Relaxed structures from a DFT study of Hf on Ga's site in GaAs (F-43m)

They can include metastable forms and reference structures, such as a clean host or a free molecule. Learned potentials proposed many of the starting structures, and made any amorphous part.

A periodic cell (As128Ga127Hf, charge +1), relaxed in HSE06:
256
Lattice="-11.3671 11.3671 11.3671 11.3671 -11.3671 11.3671 11.3671 11.3671 -11.3671" pbc="T T T"
Ga 11.363 11.366 -11.364
As 9.945 12.787 -9.945
Ga 11.368 8.529 -8.523
Ga 8.524 11.367 -8.525
As 7.103 7.11 -7.104
As 12.79 7.109 -7.104
As 9.944 9.947 -7.105
As 7.105 12.787 -7.105
Ga 5.684 5.692 -5.684
Ga 11.374 5.695 -5.675
Ga 8.526 8.529 -5.682
Ga 5.686 11.366 -5.686
Ga 8.523 14.205 -5.682
Ga 5.675 17.039 -5.675
As 12.79 4.265 -4.26
As 4.262 7.106 -4.262
As 9.946 7.109 -4.26
As 7.105 9.947 -4.263
As 12.782 9.946 -4.267
As 4.267 12.788 -4.267
As 9.944 12.787 -4.263
As 7.103 15.626 -4.26
As 4.259 18.469 -4.26
As 7.098 4.281 -4.245
Ga 2.853 11.361 -2.854
Ga 5.684 2.841 -2.833
Ga 17.053 2.842 -2.84
Ga 11.374 2.85 -2.83
Ga 2.844 5.681 -2.844
Ga 8.53 5.696 -2.829
Ga 14.211 5.687 -2.839
Ga 5.686 8.525 -2.844
Ga 11.367 8.529 -2.84
Ga 8.524 11.367 -2.842
Ga 5.682 14.205 -2.84
Ga 2.838 17.048 -2.839
As 1.415 1.421 -1.416
As 7.103 1.422 -1.415
As 12.79 1.422 -1.416
As 18.472 1.42 -1.42
As 4.262 4.263 -1.419
As 9.946 4.265 -1.416
As 15.629 4.261 -1.421
As 1.423 7.102 -1.423
As 7.104 7.11 -1.416
As 12.786 7.104 -1.421
As 4.266 9.946 -1.423
As 9.945 9.947 -1.42
As 1.438 12.794 -1.439
As 7.104 12.787 -1.42
As 4.263 15.63 -1.421
As 1.42 18.473 -1.421
Ga 5.681 -0.002 0.004
Ga 11.368 0.002 0.004
Ga 17.053 0.002 0.003
Ga 2.843 2.838 0
Ga 8.526 2.843 0.004
Ga 14.21 2.842 0.004
Ga 19.893 2.838 -0.001
Ga 0.007 5.672 -0.008
Ga 5.686 5.682 0
Ga 11.367 5.686 0.004
Ga 17.051 5.675 0.001
Ga 2.852 8.517 -0.008
Ga 8.526 8.528 0.003
Ga 14.2 8.526 0.001
Ga 0.043 11.344 -0.043
Ga 5.686 11.365 -0.001
Ga 11.363 11.369 -0.001
Ga 2.849 14.208 0.001
Ga 8.523 14.206 0.003
Ga 5.682 17.049 0.004
Ga -0.002 17.059 0.001
Ga 2.839 19.892 0.004
As 1.42 -1.42 1.422
As 7.104 -1.42 1.422
As 12.787 -1.42 1.422
As 18.472 -1.42 1.422
As 4.262 1.42 1.422
As 9.945 1.42 1.422
As 15.629 1.42 1.422
As 1.423 4.259 1.421
As 7.105 4.262 1.422
As 12.782 4.258 1.421
As 18.47 4.258 1.421
As -1.419 7.09 1.419
As 4.266 7.102 1.421
As 9.945 7.105 1.422
As 15.611 7.087 1.416
As 1.435 9.944 1.418
As 7.104 9.947 1.422
As 12.782 9.946 1.421
As 4.267 12.789 1.421
As 9.945 12.787 1.422
As -1.352 12.858 1.351
As 1.438 15.648 1.416
As -1.421 18.477 1.421
Ga 5.686 -2.839 2.843
Ga 11.363 -2.839 2.84
Ga 17.048 -2.838 2.84
Ga 2.841 0 2.842
Ga 8.525 0 2.842
Ga 14.208 0 2.842
Ga 0.001 2.838 2.84
Ga 5.686 2.839 2.84
Ga 11.363 2.839 2.843
Ga 17.049 2.838 2.844
Ga -2.843 5.67 2.842
Ga 2.853 5.672 2.836
Ga 8.525 5.684 2.842
Ga 14.196 5.672 2.848
Ga 0.043 8.482 2.819
Ga 5.686 8.524 2.84
Ga 11.363 8.524 2.844
Hf -2.842 11.367 2.842
Ga 2.855 11.367 2.842
Ga 8.525 11.367 2.842
Ga 5.686 14.21 2.844
Ga -2.843 17.065 2.842
Ga 2.853 17.063 2.848
Ga 0.043 14.252 2.865
As 7.105 -4.262 4.262
As 12.782 -4.258 4.263
As 4.262 -1.42 4.262
As 9.945 -1.42 4.262
As 15.629 -1.42 4.262
As 1.42 1.42 4.262
As 7.105 1.42 4.262
As 12.787 1.42 4.262
As -1.421 4.258 4.263
As 4.267 4.258 4.263
As 9.945 4.262 4.262
As 15.626 4.259 4.263
As -4.266 7.09 4.265
As 1.438 7.087 4.268
As 7.105 7.105 4.262
As 12.783 7.102 4.263
As -1.352 9.877 4.332
As 4.267 9.946 4.263
As 9.945 9.947 4.262
As 1.435 12.791 4.265
As 7.104 12.787 4.262
As -4.333 12.857 4.332
As -1.419 15.644 4.265
As 4.266 15.632 4.263
Ga 5.686 -5.681 5.684
Ga 2.843 -2.838 5.684
Ga 8.526 -2.843 5.68
Ga 14.21 -2.842 5.68
Ga -0.004 0.002 5.681
Ga 5.681 0.002 5.68
Ga 11.368 -0.002 5.68
Ga 2.839 2.842 5.68
Ga 8.523 2.843 5.68
Ga 14.206 2.838 5.684
Ga -0.002 5.675 5.683
Ga 5.682 5.686 5.68
Ga 11.363 5.682 5.684
Ga -2.866 8.482 5.727
Ga 2.849 8.526 5.683
Ga 8.523 8.528 5.681
Ga 14.197 8.517 5.692
Ga -5.728 11.344 5.727
Ga 0.043 11.391 5.727
Ga 5.686 11.369 5.685
Ga 11.363 11.365 5.685
Ga 2.852 14.217 5.692
Ga -2.819 14.253 5.727
As 12.786 -7.104 7.105
As 4.262 -4.263 7.103
As 9.946 -4.265 7.1
As 7.103 -1.421 7.099
As 12.79 -1.421 7.1
As 4.259 1.422 7.1
As 9.946 1.422 7.099
As 1.42 4.261 7.105
As 7.103 4.265 7.1
As 12.787 4.263 7.103
As -1.416 7.087 7.122
As 4.263 7.104 7.105
As 9.945 7.11 7.1
As -4.266 9.944 7.119
As 1.438 9.941 7.122
As 7.105 9.947 7.104
As 12.783 9.946 7.107
As -7.123 12.793 7.123
As -1.419 12.791 7.119
As 4.266 12.789 7.107
As 9.945 12.787 7.104
As 7.104 15.625 7.1
Ga 8.53 -5.696 8.513
Ga 5.684 -2.841 8.517
Ga 11.374 -2.85 8.514
Ga 2.829 0.006 8.513
Ga 8.525 0 8.511
Ga -0.005 2.842 8.523
Ga 11.365 2.841 8.517
Ga 5.675 2.85 8.514
Ga -2.848 5.672 8.538
Ga 2.838 5.687 8.523
Ga 8.519 5.696 8.513
Ga -5.692 8.517 8.537
Ga -0.002 8.526 8.534
Ga 5.682 8.529 8.523
Ga 11.363 8.525 8.527
Ga -8.538 11.361 8.538
Ga -2.843 11.367 8.539
Ga 2.853 11.373 8.538
Ga 8.525 11.367 8.526
As 9.946 -7.109 9.944
As 7.098 -4.28 9.928
As 4.244 -1.426 9.928
As 9.948 -1.423 9.932
As 1.416 1.422 9.944
As 7.101 1.424 9.932
As 4.259 4.265 9.944
As 9.951 4.281 9.928
As 1.42 7.104 9.948
As 7.103 7.109 9.944
As 9.945 9.947 9.947
As -1.422 4.258 9.951
As -4.264 7.102 9.951
As -7.108 9.946 9.951
As -1.421 9.946 9.952
As 4.267 9.946 9.951
Ga 8.548 -2.885 11.324
Ga 5.639 0.023 11.324
Ga 8.501 2.885 11.324
Ga 2.83 2.85 11.359
Ga -0.005 5.686 11.367
Ga 5.675 5.695 11.359
Ga -2.844 8.524 11.371
Ga 2.839 8.529 11.367
Ga 8.523 8.529 11.366
As 7.034 -1.49 12.719
As 4.247 1.424 12.786
As -4.263 4.262 12.789
As 1.416 4.265 12.788
As 7.101 4.277 12.786
As -7.1 7.11 12.788
As -1.423 7.105 12.789
As 4.259 7.109 12.788
Ga 5.639 -2.885 14.232
Ga 2.827 0 14.209
Ga -0.004 2.843 14.207
Ga 5.639 2.885 14.186
Ga -2.843 5.684 14.209
Ga 2.829 5.696 14.203
As 4.247 -1.423 15.632
As 1.415 1.422 15.63
As -1.423 4.262 15.629
As 4.244 4.281 15.635
Ga -2.841 2.839 17.048
Ga 2.833 2.841 17.05
Ga 0 5.682 17.047
Ga 0 2.838 19.891

A periodic cell (As128Ga127Hf, net moment 1 μB), relaxed in HSE06:
256
Lattice="-11.3671 11.3671 11.3671 11.3671 -11.3671 11.3671 11.3671 11.3671 -11.3671" pbc="T T T"
As 9.875 12.856 -9.861
Ga 11.372 8.494 -8.48
Ga 8.49 11.373 -8.478
As 7.105 7.106 -7.103
As 12.792 7.081 -7.07
As 9.942 9.944 -7.09
As 7.077 12.793 -7.069
Ga 5.684 5.684 -5.685
Ga 11.365 5.668 -5.663
Ga 8.522 8.523 -5.675
Ga 5.665 11.365 -5.662
As 7.106 4.264 -4.264
As 12.789 4.252 -4.251
As 4.263 7.105 -4.264
As 9.945 7.101 -4.256
As 7.1 9.945 -4.256
As 4.251 12.79 -4.25
Ga 11.366 2.835 -2.835
Ga 8.525 5.681 -2.838
Ga 14.209 5.68 -2.837
Ga 5.681 8.524 -2.838
Ga 11.366 8.523 -2.838
Ga 2.834 11.366 -2.834
Ga 8.523 11.367 -2.838
Ga 5.679 14.21 -2.837
As 12.79 1.417 -1.418
As 4.275 4.274 -1.425
As 9.945 4.259 -1.419
As 15.631 4.26 -1.42
As 7.107 7.107 -1.42
As 12.788 7.103 -1.419
As 4.259 9.945 -1.419
As 9.946 9.947 -1.419
As 1.417 12.79 -1.418
As 7.102 12.788 -1.419
As 4.259 15.632 -1.42
Hf 0 0 0
Ga 5.682 0 0
Ga 11.367 0 0
Ga 17.051 0 0
Ga 8.523 2.839 0
Ga 14.21 2.839 0.001
Ga 2.866 2.865 0.007
Ga 0 5.681 0
Ga 5.69 5.689 0.001
Ga 11.367 5.681 0
Ga 2.839 8.523 0
Ga 8.526 8.527 0.001
Ga 0 11.367 0
Ga 5.68 11.367 0
Ga 2.839 14.211 0.001
Ga 0 17.053 0
As 7.102 -1.42 1.422
As 12.79 -1.417 1.419
As 18.472 -1.417 1.426
As 4.262 1.417 1.426
As 9.944 1.417 1.419
As 15.631 1.42 1.422
As 1.416 4.26 1.425
As 7.102 4.26 1.42
As 12.788 4.259 1.419
As -1.42 7.102 1.422
As 4.259 7.102 1.42
As 9.946 7.103 1.419
As 1.417 9.944 1.418
As 7.102 9.946 1.419
As -1.417 12.79 1.418
As 4.259 12.789 1.419
As 1.419 15.632 1.422
As -1.417 18.474 1.425
As 1.491 -1.489 1.506
Ga 5.686 -2.84 2.847
Ga 11.366 -2.835 2.835
Ga 17.051 -2.84 2.844
Ga 8.524 0 2.844
Ga 14.21 0 2.844
Ga 5.683 2.84 2.844
Ga 11.367 2.835 2.835
Ga 17.048 2.84 2.847
Ga -2.841 5.685 2.846
Ga 2.839 5.682 2.843
Ga 8.524 5.68 2.837
Ga 14.209 5.681 2.839
Ga 0 8.523 2.843
Ga 5.679 8.524 2.837
Ga 11.367 8.523 2.838
Ga -2.834 11.366 2.835
Ga 2.834 11.368 2.835
Ga 8.523 11.367 2.838
Ga -0.001 14.211 2.843
Ga 5.681 14.209 2.838
Ga 2.84 17.049 2.846
Ga -2.84 17.052 2.843
Ga 2.876 -0.006 2.889
Ga -0.005 2.873 2.887
As 7.106 -4.264 4.264
As 12.789 -4.252 4.251
As 4.289 -1.426 4.299
As 9.946 -1.42 4.263
As 15.629 -1.421 4.266
As 1.424 1.423 4.278
As 7.105 1.42 4.266
As 12.788 1.42 4.263
As -1.426 4.286 4.297
As 4.261 4.261 4.264
As 9.944 4.252 4.251
As 15.627 4.264 4.264
As -4.264 7.105 4.264
As 1.42 7.104 4.265
As 7.1 7.1 4.255
As 12.789 7.101 4.256
As -1.42 9.946 4.262
As 4.251 9.944 4.25
As 9.945 9.946 4.256
As -4.251 12.79 4.25
As 1.419 12.788 4.262
As 7.1 12.789 4.256
As -1.421 15.63 4.265
As 4.263 15.629 4.264
Ga 5.684 -5.685 5.685
Ga 2.845 -2.845 5.699
Ga 8.526 -2.841 5.685
Ga 14.207 -2.841 5.683
Ga 0 0 5.693
Ga 5.701 0.002 5.705
Ga 11.367 0 5.684
Ga -2.846 2.845 5.699
Ga 2.844 2.844 5.692
Ga 8.526 2.841 5.683
Ga 14.207 2.841 5.685
Ga -5.685 5.684 5.685
Ga 0.001 5.699 5.704
Ga 5.682 5.683 5.683
Ga 11.368 5.668 5.664
Ga -2.841 8.526 5.684
Ga 2.84 8.526 5.683
Ga 8.521 8.522 5.669
Ga 0 11.367 5.683
Ga 5.665 11.369 5.662
Ga -2.841 14.208 5.683
Ga 2.84 14.208 5.684
As 4.267 -4.267 7.113
As 9.946 -4.263 7.102
As 1.421 -1.421 7.111
As 7.116 -1.423 7.117
As 12.786 -1.421 7.105
As -1.422 1.421 7.111
As 4.266 1.422 7.111
As 9.947 1.421 7.105
As -4.267 4.267 7.113
As 1.422 4.265 7.111
As 7.103 4.261 7.104
As 12.787 4.263 7.102
As -1.423 7.115 7.116
As 4.26 7.103 7.103
As 9.941 7.081 7.071
As -4.262 9.946 7.101
As 1.421 9.947 7.105
As 7.077 9.941 7.069
As -1.421 12.787 7.105
As 4.262 12.788 7.101
Ga 8.527 -5.685 8.524
Ga 14.207 -5.682 8.521
Ga 5.687 -2.843 8.53
Ga 11.366 -2.844 8.524
Ga 2.844 0 8.529
Ga 8.533 0 8.533
Ga 0 2.843 8.529
Ga 5.686 2.842 8.529
Ga 11.367 2.843 8.524
Ga -2.843 5.687 8.53
Ga 2.842 5.686 8.529
Ga 8.526 5.682 8.521
Ga 14.206 5.685 8.524
Ga -5.684 8.527 8.524
Ga 0 8.532 8.532
Ga 5.68 8.527 8.521
Ga 11.362 8.494 8.48
Ga -2.843 11.367 8.524
Ga 2.843 11.367 8.524
Ga 8.49 11.361 8.478
Ga -5.681 14.207 8.521
Ga 5.684 14.207 8.524
As 9.95 -7.107 9.942
As 7.107 -4.265 9.948
As 12.786 -4.265 9.945
As 4.264 -1.421 9.948
As 9.95 -1.423 9.949
As 1.42 1.42 9.948
As 7.108 1.422 9.948
As -1.421 4.264 9.948
As 4.259 4.26 9.947
As 9.947 4.265 9.945
As -4.265 7.107 9.947
As 1.421 7.108 9.948
As 7.091 7.093 9.942
As 12.783 7.107 9.942
As -1.423 9.95 9.949
As 4.264 9.947 9.945
As 9.875 9.878 9.861
As -7.105 9.95 9.941
As -4.265 12.787 9.945
As 7.104 12.784 9.941
Ga 8.501 -8.502 11.36
Ga 5.677 -5.678 11.367
Ga 2.84 -2.84 11.367
Ga 8.527 -2.844 11.368
Ga 0 0 11.367
Ga 5.686 0 11.367
Ga -2.841 2.84 11.367
Ga 2.84 2.84 11.368
Ga 8.527 2.844 11.367
Ga -5.677 5.677 11.367
Ga 0 5.686 11.367
Ga 5.677 5.677 11.368
Ga -8.501 8.502 11.36
Ga -2.844 8.527 11.368
Ga 2.843 8.527 11.367
Ga 8.501 8.502 11.374
As 7.091 -7.093 12.793
As 4.259 -4.26 12.787
As 1.42 -1.42 12.787
As 7.108 -1.422 12.786
As -1.421 1.42 12.787
As 4.264 1.421 12.786
As -4.26 4.26 12.787
As 1.421 4.264 12.786
As 7.107 4.265 12.787
As -7.092 7.093 12.793
As -1.422 7.108 12.786
As 4.264 7.107 12.787
Ga 5.686 -2.843 14.205
Ga 2.844 0 14.205
Ga -0.001 2.844 14.206
Ga 5.687 2.843 14.204
Ga -2.842 5.685 14.206
Ga 2.842 5.687 14.204
As 4.266 -1.422 15.623
As 1.421 1.421 15.623
As -1.422 4.265 15.623
As 4.267 4.267 15.622
Ga 2.844 -2.844 17.042
Ga 0 0 17.042
Ga 5.701 -0.002 17.029
Ga -2.845 2.844 17.042
Ga 2.845 2.845 17.036
Ga -0.002 5.699 17.031
As 4.289 1.426 18.436
As 1.425 4.286 18.438
As 4.261 -4.261 18.471
As 1.424 -1.423 18.457
As -1.425 1.423 18.457
As -4.262 4.261 18.471
Ga 2.876 0.006 19.846
Ga 0.004 2.873 19.847
As 1.491 1.489 21.228

A periodic cell (As128Ga127Hf, charge +1), relaxed in DD-r2SCAN (8.6% exact exchange):
256
Lattice="-11.3151 11.3151 11.3151 11.3151 -11.3151 11.3151 11.3151 11.3151 -11.3151" pbc="T T T"
Ga 11.311 11.314 -11.312
As 9.899 12.729 -9.899
Ga 11.315 8.49 -8.484
Ga 8.485 11.315 -8.486
As 7.07 7.077 -7.071
As 12.731 7.076 -7.071
As 9.899 9.901 -7.072
As 7.072 12.729 -7.072
Ga 5.657 5.666 -5.658
Ga 8.487 8.49 -5.656
Ga 5.659 11.314 -5.66
Ga 11.311 11.316 -5.66
Ga 8.483 14.14 -5.656
Ga 11.322 5.669 -5.649
Ga 5.648 16.961 -5.649
As 12.731 4.246 -4.24
As 7.065 4.262 -4.224
As 4.242 7.074 -4.242
As 9.9 7.076 -4.24
As 7.072 9.902 -4.243
As 12.723 9.901 -4.248
As 4.247 12.729 -4.248
As 9.899 12.729 -4.243
As 7.07 15.554 -4.24
As 4.24 18.385 -4.24
Ga 5.657 2.828 -2.82
Ga 11.322 2.837 -2.817
Ga 16.975 2.829 -2.826
Ga 2.83 5.655 -2.831
Ga 8.491 5.67 -2.816
Ga 14.145 5.66 -2.825
Ga 5.66 8.486 -2.83
Ga 11.314 8.49 -2.826
Ga 2.84 11.309 -2.841
Ga 8.485 11.315 -2.828
Ga 5.656 14.14 -2.826
Ga 2.825 16.97 -2.825
As 1.408 1.414 -1.409
As 7.07 1.415 -1.409
As 12.731 1.415 -1.409
As 18.387 1.414 -1.413
As 4.242 4.243 -1.412
As 9.9 4.246 -1.409
As 15.557 4.241 -1.414
As 1.416 7.069 -1.416
As 7.071 7.077 -1.409
As 12.727 7.072 -1.414
As 4.246 9.9 -1.416
As 9.899 9.902 -1.413
As 1.432 12.735 -1.432
As 7.072 12.729 -1.413
As 4.244 15.559 -1.414
As 1.414 18.389 -1.414
Ga 5.655 -0.002 0.004
Ga 11.315 0.002 0.004
Ga 16.975 0.001 0.004
Ga 2.829 2.825 0
Ga 8.487 2.83 0.004
Ga 14.145 2.829 0.004
Ga 19.802 2.825 -0.001
Ga 0.007 5.646 -0.007
Ga 16.972 5.649 0.001
Ga 5.66 5.656 0
Ga 11.314 5.66 0.004
Ga 2.839 8.478 -0.007
Ga 8.487 8.489 0.004
Ga 14.134 8.487 0.001
Ga 0.043 11.293 -0.043
Ga 5.66 11.313 -0.001
Ga 11.31 11.317 -0.001
Ga 2.836 14.143 0.001
Ga 8.484 14.141 0.004
Ga -0.002 16.981 0.001
Ga 5.656 16.971 0.004
Ga 2.826 19.801 0.004
As -1.346 12.799 1.345
As 1.413 -1.413 1.416
As 7.072 -1.413 1.416
As 12.728 -1.413 1.416
As 18.387 -1.414 1.416
As 4.242 1.413 1.416
As 9.899 1.413 1.416
As 15.558 1.414 1.416
As 1.416 4.239 1.414
As 7.072 4.243 1.416
As 12.723 4.238 1.415
As 18.385 4.238 1.414
As -1.413 7.058 1.412
As 4.246 7.069 1.414
As 9.899 7.072 1.416
As 15.539 7.053 1.409
As 1.427 9.898 1.412
As 7.071 9.902 1.416
As 12.723 9.9 1.414
As 4.247 12.73 1.415
As 9.899 12.729 1.416
As 1.432 15.577 1.409
As -1.415 18.392 1.415
Ga 5.659 -2.826 2.831
Ga 11.311 -2.826 2.828
Ga 16.97 -2.825 2.828
Ga 2.828 0 2.829
Ga 8.485 0 2.829
Ga 14.143 0 2.829
Ga 0 2.825 2.828
Ga 5.659 2.826 2.828
Ga 11.311 2.826 2.831
Ga 16.97 2.825 2.831
Ga -2.83 5.644 2.829
Ga 2.84 5.645 2.823
Ga 14.13 5.645 2.835
Ga 8.485 5.658 2.829
Ga 0.042 8.443 2.808
Ga 5.66 8.485 2.827
Ga 11.31 8.485 2.831
Hf -2.83 11.315 2.829
Ga 2.841 11.315 2.829
Ga 8.485 11.315 2.829
Ga 5.66 14.145 2.831
Ga -2.83 16.986 2.829
Ga 2.84 16.985 2.835
Ga 0.042 14.187 2.851
As 7.072 -4.243 4.243
As 12.723 -4.238 4.244
As 4.242 -1.413 4.243
As 9.899 -1.413 4.243
As 15.558 -1.413 4.243
As 1.413 1.414 4.243
As 7.072 1.413 4.243
As 12.728 1.413 4.243
As -1.415 4.238 4.244
As 4.247 4.238 4.244
As 9.899 4.243 4.243
As 15.555 4.239 4.244
As -4.247 7.058 4.246
As 1.432 7.053 4.249
As 7.072 7.072 4.243
As 12.724 7.069 4.244
As 4.247 9.9 4.244
As 9.899 9.902 4.243
As 1.427 12.732 4.246
As 7.072 12.729 4.243
As -1.413 15.572 4.246
As 4.246 15.561 4.244
As -1.346 9.831 4.313
As -4.314 12.799 4.313
Ga 5.66 -5.656 5.658
Ga 2.83 -2.825 5.658
Ga 8.487 -2.83 5.655
Ga 14.145 -2.829 5.654
Ga 5.655 0.002 5.654
Ga 11.315 -0.002 5.654
Ga 2.826 2.829 5.654
Ga 8.483 2.83 5.654
Ga 14.141 2.825 5.658
Ga -0.002 5.649 5.657
Ga 5.656 5.659 5.654
Ga 11.31 5.656 5.658
Ga -2.852 8.443 5.702
Ga 2.836 8.487 5.657
Ga 8.484 8.489 5.655
Ga 14.131 8.478 5.666
Ga -5.702 11.293 5.702
Ga 0.042 11.337 5.702
Ga 5.66 11.317 5.659
Ga 11.31 11.313 5.659
Ga 8.487 14.141 5.655
Ga -2.808 14.187 5.702
Ga 2.839 14.152 5.666
As 12.727 -7.072 7.073
As 4.242 -4.244 7.071
As 9.9 -4.246 7.068
As 7.07 -1.415 7.067
As 12.731 -1.415 7.068
As 4.239 1.415 7.068
As 9.9 1.415 7.067
As 1.414 4.241 7.073
As 7.07 4.246 7.068
As 12.729 4.244 7.071
As -1.41 7.053 7.091
As 4.244 7.072 7.073
As 9.9 7.077 7.067
As -4.247 9.898 7.087
As 1.432 9.895 7.091
As 7.072 9.902 7.072
As 12.724 9.9 7.075
As -7.092 12.735 7.091
As -1.413 12.732 7.086
As 4.246 12.73 7.075
As 9.899 12.728 7.072
As 7.071 15.553 7.067
Ga 8.491 -5.67 8.475
Ga 5.657 -2.828 8.478
Ga 11.322 -2.837 8.476
Ga 2.815 0.006 8.475
Ga 8.485 0 8.473
Ga -0.005 2.829 8.485
Ga 5.648 2.837 8.476
Ga 11.313 2.828 8.478
Ga -2.836 5.645 8.499
Ga 2.825 5.66 8.484
Ga 8.479 5.67 8.474
Ga -5.667 8.478 8.498
Ga -0.002 8.487 8.495
Ga 5.656 8.49 8.485
Ga 11.31 8.486 8.489
Ga -8.5 11.309 8.499
Ga -2.83 11.315 8.5
Ga 2.84 11.321 8.499
Ga 8.485 11.315 8.487
As 9.9 -7.076 9.899
As 7.065 -4.262 9.883
As 4.224 -1.42 9.883
As 9.902 -1.417 9.887
As 1.409 1.415 9.899
As 7.068 1.417 9.887
As -1.416 4.238 9.906
As 4.239 4.246 9.899
As 9.905 4.262 9.883
As -4.245 7.069 9.906
As 1.414 7.072 9.903
As 7.07 7.076 9.899
As -7.075 9.9 9.906
As -1.415 9.9 9.906
As 4.247 9.901 9.906
As 9.899 9.901 9.902
Ga 8.507 -2.872 11.272
Ga 5.613 0.022 11.272
Ga 2.816 2.837 11.308
Ga 8.463 2.873 11.272
Ga -0.005 5.659 11.315
Ga 5.648 5.669 11.308
Ga -2.832 8.485 11.319
Ga 2.826 8.49 11.315
Ga 8.483 8.49 11.315
As 7.001 -1.484 12.661
As 4.228 1.417 12.728
As -4.243 4.243 12.731
As 1.409 4.246 12.729
As 7.068 4.257 12.728
As -7.068 7.077 12.73
As -1.416 7.072 12.731
As 4.24 7.076 12.73
Ga 2.814 0 14.144
Ga -0.005 2.83 14.143
Ga 5.613 2.872 14.123
Ga -2.83 5.658 14.144
Ga 2.815 5.67 14.138
Ga 5.613 -2.872 14.166
As 4.228 -1.417 15.561
As 1.408 1.415 15.559
As -1.416 4.243 15.558
As 4.223 4.262 15.564
Ga 2.819 2.828 16.972
Ga -0.001 5.656 16.969
Ga -0.001 2.825 19.8
